We ran GGA-PBEsol on V7Re [I4/mmm, No. 139] and found that its bulk modulus B_0 is 222 GPa.

We ran r²SCAN on Ba4Pt [P2/m] and found that its bulk modulus B_0 is 11 GPa.